Simulation summary

Task: estimate the r2SCAN result for Hf0.48Zr0.41Sc0.11O1.538N0.271 glass (remark: a learned potential made the glass).
Answer: zero-frequency dielectric constant 23.3

Q: What does r2SCAN give for (La2O3)0.183(HfO2)0.355(ZrO2)0.284(SiO2)0.178 glass (remark: a learned potential made the glass)?
A: The zero-frequency dielectric constant is 18.8.